Simulation summary

Nb5Si3 (101) covered by Al (111) was studied in r2SCAN+rVV10, where its separation work equals 3.15 J/m², its minimum atom–atom distance between film and substrate equals 2.59 Å and its contact potential difference (CPD) equals 0.166 eV.

Within r2SCAN+rVV10, Ge (111) covered by Al4CO4 (110) is found to have a separation work of 0.901 J/m², a minimum atom–atom distance between film and substrate of 1.90 Å and an interface dipole of 0.209 eV.